CaNiGe2 (space group Cmcm) was studied in anisotropic Eliashberg theory in r2SCAN, where its anisotropic Eliashberg Tc with the r2SCAN functional (incl. SOC correction, if any) equals 0.6 K.